DFT results

According to HSE06 hybrid DFT, tetragonal TlTcO4 has a calculated electronic band gap of 2.8 eV.